Computed values

calcium cobalt fluoride (CaCo2F6) in No. 162 by r2SCAN+U => magnetic moment 0.67 μ_B/atom